crystal	symmetry	system	functional	remark	result
single gas-phase pair of neutral Co and Re atoms	-	lowest electronic state found	scalar-relativistic r2SCAN	-	energy separation of the two lowest-lying electronic configurations found at an internuclear distance of 0.3 Å 0.01 eV; energy separation of the two lowest-lying electronic configurations found at an internuclear distance of 0.35 Å 0.14 eV; energy separation of the two lowest-lying electronic configurations found at an internuclear distance of 0.45 Å 0.76 eV; energy separation of the two lowest-lying electronic configurations found at an internuclear distance of 0.5 Å 0.44 eV; energy separation of the two lowest-lying electronic configurations found at an internuclear distance of 0.6 Å 0.51 eV; energy separation of the two lowest-lying electronic configurations found at an internuclear distance of 0.7 Å 0.80 eV
(CH3)2NNH2 adsorbed on Ru(0001) precovered with 1.3 dmbd per nm²	-	1.59 nm² cell, dmbd: 2,3-dimethylbutadiene	optB88-vdW//rev-vdW-DF2	the same calculation in rev-vdW-DF2 missed its lab check on clean surfaces; the clean surface's cell may differ in width	ΔΔE_ads vs. clean surface (positive = weaker binding) 0.31 eV
H_i near the SiO₂/Si₀.₇₅Ge₀.₂₅(110) interface, Si₀.₇₅Ge₀.₂₅ strained to Si	-	0.6 Å into the Si0.75Ge0.25 from interface 2, bonded to 2 Si at charge +1, bonded to 1 Si at charge -1	HISS	one site in one model; a metastable level in HSE06; the same calculation in HSE06 missed its lab check	thermodynamic charge transition level ε(+1/0) referenced to the Si₀.₇₅Ge₀.₂₅ valence band maximum 0.79 eV; thermodynamic charge transition level ε(0/-1) referenced to the Si₀.₇₅Ge₀.₂₅ valence band maximum 0.59 eV
Mg/Ti co-substituted wurtzite AlN with cation-site fractions of 12.5% Mg and 12.5% Ti	-	stress-free, one quasi-random Al36Mg6Ti6N48 cell, single domain	r2SCAN+rVV10	-	clamped-ion piezoelectric stress constant e33 -0.50 C m⁻²; e33^int 2.46 C m⁻²; clamped-ion elastic modulus C33 415 GPa
the hcp Ru(0001) / D022 Al3Nb(112) junction	-	listed from the bottom up, matched at 13:3 surface cells, strained by up to 2%, each crystal's close-packed rows turned from the last one's by 21°	r2SCAN meta-GGA	an idealized interface	areal Bader charge density of the bottom Ru -8.2 e/nm²; net Bader charge per area of the upper Al₃Nb 8.2 e/nm²
YAG (YAG)	-	point defect N_O	DD-RSH-CAM	-	shortest N–Al bond length, q = 0 1.85 Å; N off-site displacement, q = 0 0.09 Å; shortest N–Al bond length, q = -1 1.79 Å; N off-site displacement, q = -1 0.07 Å
gas-phase reaction TaF5(PH3) → TaF5 + PH3	-	-	a collision-limit estimate on ωB97M(2)//PBE0-D3(BJ)	not checked against measurements	log10 of the upper limit to the high-pressure-limit rate constant (s⁻¹) at 200 °C 9.6; log10 of the upper limit to the high-pressure-limit rate constant (s⁻¹) at 300 °C 10.8; log10 of the upper limit to the high-pressure-limit rate constant (s⁻¹) at 400 °C 11.5
diamond cubic silicon	Fd3̄m	Pt_Si-Cᵢ complex, charge -1, spin 1/2, about Cs symmetry, nucleus: Si with 1 C at 1.87 Å, 3 Si at 2.30 to 2.51 Å and 1 Pt at 2.40 Å, 1.87 Å from the atom with the most spin, mean of 2 alike	PBEsol on HSE06 geometries	another electronic state than HSE06's; the isotropic part lacks core polarization	A_iso(²⁹Si) -14.7 MHz; axial spin-dipolar term b of the ²⁹Si A-tensor (A∥ = a_iso + 2b) -5.93 MHz
bare AlN(10-10)	-	surface Al atom (bonded to 3 N, and to F of the adsorbate; level with the adsorbate-free surface's top heavy atom; Al-N 1.81 to 1.90 Å, Al-adsorbate F 1.82 Å; one of 2 alike) beside intact adsorbed WF6, coverage 1.08 per nm²	HSE06 ΔSCF on r2SCAN+rVV10 geometries	its lab check passed, but had no case like this; partly dissociated, with a bond stretched by over 18%; its calibration, in a metal, may not carry over; at best metastable, as a reacted form is lower	Al 2p3/2 XPS binding energy referred to the vacuum level of the surface before adsorption and calibrated to a single measured peak 78.32 eV
indium gallium oxide (amorphous, 2 In per 1 Ga)	-	O atom (bonded to 2 In and 1 Ga at 1.85 to 2.10 Å), defect-free, quenched sample 1	LAK on r2SCAN geometries	such values missed their lab check; a learned potential made the glass	¹⁷O quadrupole coupling C_Q (eQV_zz/h) 4.99 MHz
YCl₃⁻ + H₂O⁺ ion-pair channel of gas-phase YCl₃(OH₂) under electron impact	-	-	CCSD(T)//ωB97X-D3(BJ)	not checked against measurements	thermodynamic energy threshold E_thr at 0 K 12.19 eV
monoclinic P21/c ZrO₂ with Si replacing 12.5% of the cations, the Si filling neighbouring cation planes one after another, normal to the polar phase's c axis	-	stress-free, Zr28Si4O64 cell	DFT-LDA	not checked against measurements; the monoclinic phase is strongly distorted	calculated band gap E_g (counting any defect levels) 3.61 eV
gaseous Ge(SiH3)3	-	name: tris(silyl)germanium	CCSD(T)//ωB97X-D3(BJ)	not checked against measurements	vertical ionization energy 7.70 eV; adiabatic IP 7.13 eV; vertical first electron affinity 1.70 eV; adiabatic electron affinity (EA_a) 2.53 eV; anion vertical detachment energy 3.47 eV
N dangling bond (backed by three Ga) with added H near the interface of Al2SiO5 on GaN(0001)	-	1.2 Å into the GaN from interface 2, the N face, (000-1), of GaN against Al2SiO5	HISS	one site in one model; a lower structure may be missing; not checked against measurements	passivation reaction energy relative to H₂ molecules, with the Fermi level at GaN midgap (negative if exothermic) -2.40 eV
gaseous AlMe3(NH3)	-	name: amminetrimethylaluminium	ωB97M-V//ωB97X-D3(BJ)	-	C 2p contribution to the orbital from which the electron is removed in vertical ionisation 77 %; Al 3p contribution to the orbital from which the electron is removed in vertical ionisation 9 %; H 1s contribution to the orbital from which the electron is removed in vertical ionisation 6 %; C 2s contribution to the orbital from which the electron is removed in vertical ionisation 6 %; r.m.s. radius of the orbital that loses an electron on vertical ionisation 1.9 Å
adsorbed Mo monomer on Rh(111) stretched biaxially by 3%	-	-	DFT (PBEsol)	the same calculation in r2SCAN+rVV10 missed its lab check on metal adatoms	energy change on adsorbing an isolated atom on the surface (negative if bound) -6.052 eV
Ga₂O₃ in the amorphous state	-	O atom (bonded to 3 Ga; 2.39 Å from the defect) at an O vacancy holding one H (charge +1; as H on metal; the missing O was bonded to 4 Ga; nearest metals Ga at 1.8 Å, Ga at 2.1 Å, Ga at 2.2 Å, Ga at 2.3 Å and Ga at 3.4 Å)	r2SCAN meta-GGA	not checked against measurements; a learned potential made the glass; without the cell's charged background, about 0.2 eV higher per unit of positive charge; with the core hole its sign may differ	O 1s XPS binding energy shift (initial-state approximation) referenced to the mean of all O sites in the defect-free film 0.92 eV; initial-state O 1s core-level shift (CLS) from the same atom's binding energy in the pristine structure 0.60 eV
single gas-phase pair of neutral S and Cu atoms	-	lowest electronic state found, classical scattering by the repulsive part of the potential, by centre-of-mass energy	scalar-relativistic LDA	not checked against measurements	diffusion cross section at 100 eV 2.88 Å²; diffusion cross section at 300 eV 1.76 Å²; diffusion cross section at 1000 eV 0.934 Å²; diffusion cross section at 3000 eV 0.441 Å²
P21/c ZrO₂ co-doped with 6.25% Ta on the cation sublattice and 3.12% N on the anion sublattice	-	stress-free, one quasi-random Zr30Ta2O62N2 cell	r2SCAN+rVV10	-	mean BEC of Ta 6.09 e; mean BEC of Zr 5.33 e; mean BEC of O -2.67 e; mean BEC of N -3.26 e
scandium trialuminide	Pm3̄m	randomly distributed N interstitials, 12.0 per 100 lattice sites	DFT (PBEsol)	-	typical nearest-neighbour N–N separation 2.88 Å; typical nearest-neighbor distance from N to Sc 2.17 Å; typical nearest-neighbor distance from N to Al 1.99 Å; typical nearest-neighbour Sc–Sc separation 3.98 Å; typical nearest-neighbor distance from Sc to Al 2.83 Å; typical nearest-neighbour Al–Al separation 2.85 Å
clean Si-Co-Si trilayer-terminated CoSi₂(111) with adsorbed CH₄	-	coverage 0.91 per nm², intact	r2SCAN+rVV10	-	net Bader charge of the adsorbate -0.02 e; change in surface work function due to the adsorbate -0.04 eV
Si-H oxidation in Si(GeH₃)(SiH₃)(OH)-H (SiGe model cluster) by CH3COOOH(aq)	-	3 further explicit waters, etchant at 1 mol/L, multistep oxidation	ωB97M-V/SMD//B3LYP-D4	this method missed its lab check; the change with temperature is unreliable	ΔG‡(80 °C, largest rise from reactants or any earlier minimum) 112.2 kJ mol⁻¹; base-10 logarithm of the per-bond Eyring rate in s⁻¹ at 80 °C and an etchant concentration of 1 mol L⁻¹ -3.7
rhodium silicide	P2₁3	free-standing [111] nanowire (d = 0.45 nm), 10 atoms per repeat, as Rh5Si5	r2SCAN meta-GGA	-	bond deficit of the ideal cut normalised to the bulk bond count (r_cut = 2.98 Å) 58 %; undercoordinated atom fraction (as cut, before relaxation) 100 %
vacancy-compensated Y-doped Pca2₁ ZrO₂, Y on 6.25% of cation sites and vacancies on 1.56% of O sites	-	(001) film at 0% biaxial strain, one quasi-random Zr30Y2O63 cell, uniform polarization reversal with oxygen crossing the cation planes, through Pbcm	r2SCAN meta-GGA	the same calculation in r2SCAN+rVV10 missed its lab check; real films switch at far lower fields	intrinsic switching field from the maximum slope of the energy path, forward 15.9 MV/cm; intrinsic switching field from the maximum slope of the energy path, backward 15.4 MV/cm
Ru_2 on graphene	-	lowest flat-lying form	r2SCAN+rVV10	-	d_min(Ru-Ru) in the cluster 2.14 Å; shortest distance to a surface C atom 2.19 Å; net atomic charge summed over the cluster, Bader method 0.45 e; total Hirshfeld spin moment of the cluster 4.0 μ_B; adhesion energy relative to the free cluster frozen in its supported geometry (positive = bound) 1.67 eV
In/Lu co-substituted wurtzite AlN with cation-site fractions of 8.33% In and 8.33% Lu	-	stress-free, one quasi-random Al40In4Lu4N48 cell	r2SCAN meta-GGA	the same calculation in HSE06 missed its lab check	calculated band gap E_g (counting any defect levels) 3.72 eV
wurtzite Al0.67Sc0.33N with Ca on 4.17% of the cation sites and Ti on 4.17% of the cation sites	-	stress-free, one quasi-random Al28Sc16Ti2Ca2N48 cell, single domain	r2SCAN meta-GGA	the same calculation in r2SCAN+rVV10 missed its lab check	piezoelectric tensor component d33 24.5 pm/V; piezoelectric tensor component d31 -8.9 pm/V; piezoelectric tensor component d15 -2.5 pm/V; d33,f with in-plane substrate clamping, along c 12.69 pm/V
ordered Hf₀.₅Zr₀.₅O₂	Pc	N_O-Si_Hf complex, an ordered alloy, in its lowest form at each charge	DD-r2SCAN	the supercell may bias an open shell's anisotropy; not checked against measurements	algebraically smallest eigenvalue of P_ij, the elastic dipole tensor, in the +2 charge state with E_F at the valence-band edge (positive if the crystal expands) -6.4 eV; intermediate principal component of the defect elastic dipole in charge state +2, Fermi energy at the valence-band maximum, positive for a defect that expands the host 2.2 eV; highest principal component of the elastic dipole tensor, P_max (charge state +2, Fermi level at the valence band maximum, positive for expansion of the host) 12.6 eV
gaseous BH3(NH3)⁺	-	doublet, cation of: amminetrihydridoboron	ωB97X-D3(BJ)	-	widest H–B–N angle 119 degrees
gallium nitride	P6₃mc	Si substituting for N at a prismatic stacking fault (PSF) on (112̄0), with a shift of 1/2[1-101], charge -1	r2SCAN meta-GGA	-	Bader charge on Si at the site closest to the fault plane -0.51 e; shortest interatomic distance from Si at the site adjacent to the fault plane (closest site) 2.204 Å; distance between Si and its closest neighboring atom, far from the fault 2.195 Å
4H-silicon carbide	-	As_Si-F_C complex, in its lowest form at each charge	HSE06 hybrid DFT	not checked against measurements	defect relaxation volume for q = 0 8.8 Å³; dE_f/dε for biaxial strain in the (001) plane, tension positive, q = 0 -40 meV/%; lowest slope of formation energy vs. tensile strain among defect orientations, uniaxial stress along [100], charge 0 -93 meV/%; rate of change of the formation energy with uniaxial-stress tensile strain along [100], q = 0, highest value over orientations 121 meV/%
vacancy-compensated Pb-doped Pca2₁ HfO₂, Pb on 3.12% of cation sites and vacancies on 1.56% of O sites	-	stress-free, one quasi-random Hf31PbO63 cell	DFT-LDA	-	mean static dielectric constant at fixed strain 21.6; static dielectric constant along the long a axis at fixed strain 19.6; ε_22^S (static) 23.2; static dielectric constant along the polar c axis at fixed strain 22.1